Simulation summary

Within PET-OMat-S (machine-learned potential), N replacing S in cubic PaSO [F-43m, no. 216] (1 of 8 replaced) is found to have a substitution energy of -3.4 eV.
Sb2STe2 [R3m] was studied in r2SCAN+rVV10, where its volume per atom equals 30 A^3/atom.
A free-standing 2D crystal of monoclinic ordered Hf₀.₅Ti₀.₅NCl [P2₁/m, no. 11] (2L) was studied in PBE+D3(BJ), where its cleavage energy Ecl equals 0.3 J m-2.
As replacing S (site 2 of 2) in rhombohedral Cd₃SSe₂ [R3, no. 146] (1 of 4 replaced) was studied in PBE, where its substitution energy equals 2.2 eV.
Within SevenNet-0 (machine-learned potential), the rhombohedral lithium aluminum disulfide (11-20) surface [R3m, no. 160] (slab thickness = 11.3 Å) is found to have a surface energy σ of 0.3 J m-2.
the orthorhombic ordered In₀.₅Ga₀.₅S (100) surface [Pmn2₁, no. 31] (slab thickness = 3.8 Å) was studied in PBEsol, where its IP equals 5.7 eV.
the monoclinic YSc₄N₅ (100) surface [C2/m, no. 12] (slab thickness = 9.4 Å) was studied in PBE, where its average nearest-neighbor distance ⟨dNN⟩ equals 2.104 Å, its film thickness (nucleus to nucleus) equals 7.893 Å and its shortest interatomic distance equals 2.019 Å.
A (100) film of ZnO (about 11 Å thick, with Cd for the outermost Zn) was studied in HSEsol, where its calculated E_gap equals 2.1 eV.
The (001) surface of Ni3Al4 [C2/m] (9.1 Å film) was studied in PBE, where its surface energy σ equals 1.4 J m-2.
Within HSE06, a free-standing 2D crystal of rhombohedral SnSb₂Te₄ [R-3m, no. 166] (2L) is found to have a calculated E_gap of 0.6 eV.
Within MACE-MPA-0+D3(BJ) (machine-learned potential), rhombohedral sodium bismuth sulfide [R-3m, no. 166] is found to have a volume per atom of 23 A^3/atom.
Within PET-OMAD-S (machine-learned potential), the tetragonal HfTa₂C₃ (110) surface [I4/mmm, no. 139] (slab thickness = 6.7 Å) is found to have a surface energy σ of 1.7 J m-2.